Calculated properties

A Sn substitutional on Ga (site 1 of 2) in Ga2InBAs4 (Pm) (1 in every 8 substituted) was studied in PET-OMat-S (machine-learned potential), where its ΔE_sub equals 0.69 eV. A Mo substitutional on W in NbWS2Se2 (P-6m2) (1 in every 4 substituted) was studied in DFT-LDA (remark: doubtful: it includes the strain energy of another functional's geometry), where its ΔE_sub equals -0.27 eV. A S substitutional on Br (next to 1 Cr and 2 Cu) in CuCrBr4 (P2/m) (1 in every 16 substituted) was studied in rVV10, where its ΔE_sub equals 0.54 eV. A Hf substitutional on Pa in Pa3Sb4 (I-43d) (1 in every 12 substituted) was studied in DFT (PBEsol), where its ΔE_sub equals 0.46 eV. Within PBE+D3(BJ), a Ga substitutional on Si (site 1 of 2) in GeSi5N8 (I-4) (1 in every 10 substituted) (remark: doubtful: it includes the strain energy of another functional's geometry) is found to have a ΔE_sub of 2.65 eV. A Ta substitutional on Ti in C54-TiSi2 (1 in every 12 substituted) was studied in SevenNet-l3i5 (machine-learned potential), where its ΔE_sub equals 0.33 eV. Within DFT (PBEsol), a Te substitutional on As in pyrite-type SiAs2 (Pa-3) (1 in every 16 substituted) is found to have a ΔE_sub of 0.54 eV. Within DFT (PBEsol), an Al substitutional on Si in beta-Y2Si2O7 (1 in every 6 substituted) is found to have a ΔE_sub of 2.69 eV. Bi substituting for Cd (site 2 of 3) in Cd3Zn3S4Se2 (P3m1) (1 in 9) was studied in MACE-MPA-0 (machine-learned potential), where its ΔE_sub equals 1.46 eV. An As substitutional on Se (site 3 of 4) in Hf2ZrS2Se4 (P3m1) (1 in every 16 substituted) was studied in PET-OMat-S+D3(BJ) (machine-learned potential), where its ΔE_sub equals 2.11 eV. Within PET-OMAD-S (machine-learned potential), Sr substituting for K in KHg2 (Imma) (1 in 8) is found to have a ΔE_sub of -0.67 eV. A Bi substitutional on Pb in rocksalt PbTe (Fm-3m) (1 in every 16 substituted) was studied in DFT (PBE) (remark: doubtful: it includes the strain energy of another functional's geometry), where its ΔE_sub equals 0.76 eV.